DFT results

revM06 predicts that LaSiTe<sub>3</sub> [P-31m] has a calculated electronic band gap of 2.93 eV.
Stillinger-Weber (force field) gives ordered ZnS<sub>0.5</sub>Se<sub>0.5</sub> [Cm] (Cm chemical order, 44% hetero-pairs) a V/N of 21.4 Å3/atom.
PET-OMat-S (machine-learned potential) gives Pt<sub>6</sub>InSb [P4/mmm] a lowest zone-center optical phonon frequency (negative if imaginary) of 58.85 cm-1.
PBEsol predicts that Zr<sub>2</sub>Nb<sub>2</sub>AlGa [P4mm] has an electronic DOS in a window of about ±0.4 eV centered on the Fermi energy of 0.861 states/eV per atom and a relative energy E<sub>rel</sub> (reference: P4/nmm ordering) of 1.661 meV/atom.